Q: What does vdW-DF3-opt1 give for Ni substituting for Pt (next to 8 Pt and 4 V) in V2Pt3 (I4/mmm) (1 in 15)?
A: The density of states within about 0.4 eV of the Fermi energy is 0.843 states/eV per atom.